Simulation summary

r2SCAN+rVV10 run on F-covered Al(100) at a coverage of 6.3 F atoms/nm², starting from the clean surface, lateral cell area of 1.27 nm² (remark: a rebuilt layer, which a real surface needn't reach) finished: d_F-Al (avg.), added F bound to 2 Al = 1.816 Å